First-principles data

Compound & Symmetry & Theory & Volume [Å³/atom] \\
\hline
AlSe$_2$ & C2/m & r²SCAN+rVV10 & 22.4 \\